According to PBEsol+DMFT, MnIr2In4 [R-3m] (remark: not the ground state) has a long-time d-shell moment in the paramagnet (maximum over sites) of 3.443 Bohr magnetons and an instantaneous d-shell moment (maximum over sites) of 3.599 Bohr magnetons.
According to BEEF-vdW, InYS2 [Cmme] has a density of states N(E) averaged over approximately E$_F$ ± 0.2 eV of 0.168 states/eV per atom.
According to DFT (PBEsol), Ba$_2$PtNiSb$_2$ [P$\bar{6}$m2, No. 187] has a magnetization M of 0.04 μ_B/atom.
At the PET-OMAD-S (machine-learned potential) level, Cs3Rb3Bi2 [P3m1] shows a second-order elastic constant C$_{44}$ of 4.98 GPa, an isotropic Poisson ratio (VRH) of 0.233, an isotropic aggregate V$_P$ of 2.015 km/s, a transverse sound velocity v$_t$ of the polycrystalline aggregate of 1.189 km/s and a Debye temperature from elastic constants of 104.7 K.
At the r2SCAN meta-GGA level, KIrS2 [P-3m1] shows a formation enthalpy of -0.89 eV/atom.
At the r²SCAN+D3(BJ) level, GeS [Imma, No. 74] shows a first-shell Ge bond distance (max.) of 2.472 Å.
At the DFT (PBEsol) level, Ta$_2$CrAg [P4/mmm, No. 123] (remark: without LO-TO splitting) shows a highest phonon wavenumber at q = 0 (without LO–TO splitting) of 261 cm^-1.
According to evGW@r²SCAN, Li2MoTe4 [I-42m] (at 1 GPa) has a computed band gap of 1.12 eV.
At the LAK level, Ta4MoRuC2N4 [Cm, No. 8] ((001)-plane biaxial strain: +1.5%) (remark: doubtful: the cells may differ in a second way, such as a distortion that only some of them made, so their differences needn't come from the stated change) shows a density of states N(E) averaged over approximately E$_F$ ± 0.4 eV of 0.422 states/eV per atom.
At the PET-OMat-S (machine-learned potential) level, Mg2Be2S3Te [Pmmm] shows a formation enthalpy of -0.66 eV/atom.
At the TPSS level, NbTe [P6$_3$/mmc, No. 194] shows a computed band gap of 0.00 eV.
According to r²SCAN+D3(BJ), ordered CaMgSi$_{0.5}$Ge$_{0.5}$ [Pmc2$_1$, No. 26] has a formation enthalpy of -0.60 eV/atom.